Computed values

## bare (110) face of RuAl, Si atom (bonded to H and 3 N) of intact adsorbed SiH(NMe2)3, coverage 1.00 per nm²
RPBE ΔSCF on r²SCAN+rVV10 geometries results
remark: not checked against measurements; at best metastable, as a reacted form is lower; the hole is probably overscreened in this small cell
core-level Si 2p3/2 binding-energy shift (relative to Si bonded to H and 3 N in gaseous SiH(NMe2)3, after adding the adsorbate-free surface's work function): 0.40 eV